First-principles data

When CrN (Fm-3m, No. 225) (using the NbN cell parameters) is calculated with WC, the magnetization M is 1.41 μB per atom.
We ran PBEsol on Fe2CoPd (P4/mmm, No. 123) (uniaxial strain ε = -3.6% along [001]) and found that its magnetization M is 1.91 μB per atom.